Simulation summary

Calculations on Al3GaZn3Mg3O12 [Cm, no. 8] with LDA (remark: doubtful: it includes the strain energy of another functional's geometry) yield a mixing energy relative to Zn6GaAl3O12 and Mg6GaAl3O12 in the Cm structure of -4.852 meV per atom.